Simulation summary

According to r2SCAN+rVV10, the reaction B-O + CH3OH → B-OCH3 + H-O of one molecule with one B-O bond in borophosphosilicate glass with three B and two P to 14 Si (modelled as Si28B6P4O75) (at one 1.38 Å bond picked for a low transition state, with the attacked B bonded to 3 O, and the leaving O to 1 B and 1 Si at an angle of 127° to the bond, before the molecule comes) (remark: the glass is a bond-switching model) has a Bader charge on the attacked B atom of 2.41 e and an atoms-in-molecules (AIM) net charge of the leaving oxygen of -1.63 e.